First-principles data

Calculations on CrFe6Ge (space group Pm-3, no. 200) with DFT (r2SCAN) yield a mean Cr Bader volume of 11.4 Å³, a mean Fe Bader volume of 12.0 Å³ and a mean Ge Bader volume of 15.2 Å³.